Simulation summary

Calculations on a film, in (101̄0) orientation, of intermetallic La₃Pd₆Zn₂Al (thickness ≈ 10 Å, indices referred to the ordered cell, Ce substituted for the outermost La) with GGA-PBEsol yield a spin polarization around the Fermi energy of 52.49 % and a highest spin moment of any atom of 0.773 μ_B. Calculations on Te_{S} (next to 1 Cu and 3 Ti) in copper titanium chromium sulfide Cu₂Ti₃CrS₈ [No. 166] (1 in every 16 substituted) with HSE06 hybrid DFT (remark: not the ground state; doubtful) yield a spin polarization around the Fermi energy of 71.31 % and a total magnetic moment per cell of 7.964 μ_B. Calculations on intermetallic YbNi₄Cd [No. 216] with HSE06 hybrid DFT (remark: doubtful) yield a spin polarization around the Fermi energy of -58.61 %. With r2SCAN+rVV10, we obtain for Nb substituting for Ti in K2TiFeO6 [P4mm] (1 in 4) (remark: doubtful) a spin polarization around the Fermi energy of 24.61 %. With r2SCAN meta-GGA, we obtain for the (110) intermetallic MnNiSn surface [No. 216] (d_slab = 10.2 Å) (remark: doubtful) a spin polarization around the Fermi energy of 5.96 %. With GAM, we obtain for a (001) film of NiPt (about 8 Å thick, with Ru for the outermost Ni) a spin polarization around the Fermi energy of -48.12 % and a highest spin moment of any atom of 2.036 μ_B. With r2SCAN meta-GGA, we obtain for Ag_{Rh} in intermetallic Rh₂NiSn [No. 225] (1 in every 16 substituted) (remark: doubtful: the average over energy may be far from the value at the Fermi level itself, and can even change the other way) a spin polarization around the Fermi energy of -55.19 %. Calculations on S_{F} in magnesium vanadium fluoride MgVF₆ [No. 148] (1 in every 24 substituted) with GGA-PBEsol yield a spin polarization around the Fermi energy of 91.38 %, a total magnetic moment per cell of 3 μ_B and a highest spin moment of any atom of 0.851 μ_B. With r2SCAN+rVV10, we obtain for Co substituting for Nb (site 2 of 2) in NbSe2 [P63/mmc] (1 in 12) a spin polarization around the Fermi energy of 2.11 % and a highest spin moment of any atom of 1.715 μ_B. With GGA-PBEsol, we obtain for the (110) intermetallic Fe₃CoPtNi surface [No. 99] (d_slab = 3.7 Å) (remark: doubtful) a spin polarization around the Fermi energy of -51.60 %. Calculations on the (100) surface of PrIr2Ge2 [P4/nmm] (4.2 Å film) with GGA-PBEsol yield a spin polarization around the Fermi energy of 68.31 % and a highest spin moment of any atom of 1.812 μ_B. Calculations on the (112̄0) intermetallic IrCo₂ surface [No. 187] (d_slab = 5.2 Å) with HISS (remark: not the ground state; doubtful: the run may have ended in a false, metastable or unconverged electronic or spin state) yield a spin polarization around the Fermi energy of 44.91 % and a highest spin moment of any atom of 2.270 μ_B.